Calculated properties

DFT-r2SCAN run on Mg2MnCu3Bi3 (space group Imm2) finished: enthalpy of formation = -0.07 eV atom⁻¹
DFT-r2SCAN run on Mg2Rh2B (space group Immm) finished: shear modulus = 36 GPa, E-modulus = 100 GPa